Calculated properties

Within the study of a defect in DD-RSH-CAM (with r²SCAN's lattice and size correction), titanium-site bismuth (BiTi) in O5 Sc2 Ti1 (Cmc2_1, orthorhombic) is found to have a donor ionisation energy EC − ED calculated with DD-RSH-CAM of 3.22 eV, a defect acceptor level above the VBM (DD-RSH-CAM) of 3.43 eV and a distance of the deepest charge transition level from the closer band edge, calculated with DD-RSH-CAM of 3.22 eV.